SnO2 (space group P42/mnm) with 1.56% of the O atoms replaced by H (8.6×10²⁰ cm⁻³) (neutral dopants in a periodic supercell, undoped r2SCAN lattice parameters, without SOC) was studied in HSE06 on r²SCAN geometries (remark: not checked against measurements), where its penetration of the Fermi level into the conduction band of the impurity-free host with as many electrons in a uniform positive background equals 1.159 eV. the aqueous half-reaction [RuF2(OH)2(H2O)2] + H⁺ + e⁻ ⇌ [RuF2(OH)(H2O)3] was studied in PBE0-D3(BJ)/SMD//B3LYP-D4 with 12 explicit outer waters (remark: the method's mean absolute error on like measurements is 0.19 V), where its standard reduction potential on the SHE scale equals 0.79 V. Hf0.5Zr0.5O2:Ce (Pca2₁, Ce on 25% of cation sites) (zero stress, one Hf12Zr12Ce8O64 special quasirandom structure (SQS)) was studied in hybrid DFT (HSE06) (remark: not checked against measurements; the polar phase is strongly distorted), where its one third of the trace of the optical dielectric tensor equals 4.81. Within r²SCAN+rVV10, a short-circuited Pt(001)/PbTiO3(001)/Pt(001) capacitor with a tetragonal P4mm film (16 cation planes thick, ending in TiO2 below and PbO above, fcc Pt strained to fit the film, abrupt single-domain model, polarized away from the top interface, planes counted from the interface that the polarization points away from) (remark: not checked against measurements) is found to have a mean QTAIM charge of the cations in cation plane 7 of 1.43 e, a mean QTAIM charge of the cations in cation plane 8 of 2.30 e, a mean QTAIM charge of the cations in cation plane 9 of 1.43 e, a mean QTAIM charge of the cations in cation plane 10 of 2.30 e, a mean QTAIM charge of the cations in cation plane 11 of 1.43 e and a mean QTAIM charge of the cations in cation plane 12 of 2.30 e. H3O⁺-mediated Ga–As bond hydrolysis in Ga(OH)2(H2O)–AsH2 (GaAs cluster model) in aqueous solution (3 extra explicit H2O, [etchant] = 1 M, hydrolysis pathway) was studied in r²SCAN-D4/SMD//B3LYP-D4 (remark: this method missed its lab check; includes the metal's uptake of water; the metal may hold too few waters), where its relative Gibbs energy of the pre-reactive complex (25 °C, separated reactants as zero) equals -16.8 kJ/mol, its free energy of activation for step 1 (hydrogen transfer) relative to the separate reactants at 25 °C equals 44.0 kJ/mol, its Gibbs free energy of the intermediate (bond intact, no new ligand other than water on the metal) relative to the separated reactants at 25 °C equals 7.9 kJ/mol and its relative Gibbs energy of the post-reaction complex (25 °C, separated reactants as zero) equals -0.8 kJ/mol. Within PBEsol on r²SCAN+rVV10 geometries, substitutional Ta on the Al site at the 180° domain wall lying in the (10-10) plane of wurtzite AlN (zigzag IDB*, defect charge +2 e, 1 defect/185 Å² of domain wall, wall constrained to stay flat while moving) (remark: not checked against measurements) is found to have a ΔE‡ for motion of the undefected domain wall, same area of wall of 5.594 eV. Within r²SCAN+rVV10, a free-standing (001) film of 6 cation layers cut from polar orthorhombic (Pca21) HfO2 (polar axis c, 1×2 cell, with 2 × (OH⁻ added on the positive face and H⁺ added on the negative face), doped with 1 Ta for Hf and 1 N for O per 52 Å² cell, dopants in the outermost cation layer at the polarization's positive face) (remark: this method missed its lab check; includes a lasting rearrangement of the host) is found to have a segregation energy from the film's middle (negative if favorable) of -1.24 eV per Ta. Within r²SCAN+rVV10, the etch step (*Ge)GeCl3 → *GeCl + GeCl2(g) (GeCl2 leaving; once the site has reacted with 2 HCl) on Ge(111) with one Cl on each top Ge atom (A = 1.25 nm² per surface cell) (remark: includes the strain of a crowded layer; its electronic state is in doubt) is found to have a zero-point correction to the activation barrier of -0.03 eV. the gas-phase electron-impact dissociative ionization BCl2(NH3) + e⁻ → NH3⁺ + BCl2 + 2e⁻ was studied in r²SCAN-D4//ωB97X-D3(BJ) (remark: not checked against measurements), where its thermochemical threshold at 0 K equals 11.03 eV. A fluorine-for-oxygen substitution (F_O) in alpha-Ga2O3 [R-3c] was studied in DD-RSH-CAM (remark: a further charge may be stable; this method missed its lab check), where its maximum stable charge state equals 1 e and its minimum stable charge state equals 0.00 e. Within harmonic transition-state theory on optB88-vdW//rev-vdW-DF2, the reaction Ta(N(CH3)2)4* → Ta(N(CH3)2)3* + N(CH3)2* on Si-terminated TaSi2(10-12) (remark: the same calculation in rev-vdW-DF2 missed its lab check on barriers) is found to have a log10(k_1/s⁻¹), forward step, T = 200 °C of 7.1, a log10(k_1/s⁻¹), forward step, T = 300 °C of 8.1, a log10(k_1/s⁻¹), forward step, T = 400 °C of 8.8 and a log10(k_rev/s⁻¹) at 300 °C, per site at unit coverages of -6.7. An O atom (bonded to 1 In and 2 Ga at 1.85 to 2.13 Å) in low-density a-InGaZnO4 model with ρ = 4.75 g·cm⁻³ (melt-quench model no. 3, without defects) was studied in LAK on r²SCAN geometries (remark: such values missed their lab check; a learned potential made the glass), where its ¹⁷O quadrupole coupling C_Q (eQV_zz/h) equals 4.64 MHz. An O atom (of a hydroxyl; neighbours In at 2.18 Å (which has 6 O), In at 2.22 Å (6 O), In at 2.38 Å (7 O); H at 0.980 Å; 0.98 Å from the defect) at interstitial H (charge +1; as a hydroxyl; nearest metals In at 2.6 Å, In at 2.7 Å, In at 2.7 Å, In at 3.0 Å and Ga at 3.0 Å) in amorphous In-Ga oxide (In:Ga = 1:1) was studied in LAK on r²SCAN geometries (remark: such values missed their lab check; a learned potential made the glass; includes a lasting rearrangement of the glass), where its ¹⁷O quadrupole coupling C_Q (eQV_zz/h) equals -5.72 MHz and its asymmetry parameter η of the electric field gradient tensor equals 0.21. the fourth transition state in the aqueous cleavage of the Si-N bond of Si(OH)3-NHSiF3 (a cluster model of silicon nitride) by HF2⁻ (3 further explicit waters, etchant at 1 mol/L, associative path; at this point: Si-N breaks) was studied in ωB97M-V/SMD//B3LYP-D4, where its Wiberg bond order (WBO) of the silicon–nitrogen bond to the leaving group equals 0.23, its IAO atomic charge at the Si centre equals 1.94 e and its leaving N atom charge (IAO) equals -1.02 e. A Zn atom (bonded to 3 O; to 4 O without the defect; 1.87 Å from the defect) at an O vacancy (charge 0; the missing O was bonded to 1 In, 1 Ga and 2 Zn; nearest metals Ga at 1.7 Å, Zn at 1.7 Å, Zn at 1.9 Å, In at 2.8 Å and Ga at 3.5 Å) in amorphous In-Ga-Zn-O (In:Ga:Zn = 1:3:6) was studied in DFT (r2SCAN) (remark: such values missed their lab check; a learned potential made the glass), where its ⁶⁷Zn quadrupolar coupling constant C_Q equals 25.9 MHz and its asymmetry parameter η of the electric field gradient tensor equals 0.47. Ta3O8 [Pmma] was studied in rev-vdW-DF2 (remark: open d shells are described poorly without a U; only collinear orders in a small cell were searched), where its net moment m per formula unit equals 0.79 μB and its maximum local moment m_max equals 0.17 μB.